Computed values

Our DFT code (LDA) predicts that CH₃/Si(111) under +1% strain (remark: counted from the hydrogen-terminated face) has an added surface stress of 0.286 N/m.
VASP (PBE) predicts that F/Si(111) at +1.2% strain (remark: counted from the hydrogen-terminated face) has an added surface stress of -0.384 N/m.